Calculated properties

crystal	symmetry	method	density of states within about 0.2 eV of the Fermi level [states/eV per atom]	mean Fermi velocity [10⁵ m/s]	shear modulus (Hill average) [GPa]	Young's modulus (Hill average) [GPa]	elastic constant C11 [GPa]	elastic constant C12 [GPa]
TiTaCu2	Fm-3m, no. 225	GGA-PBEsol	1.236	2.035	28.53	81.26	189.7	172.9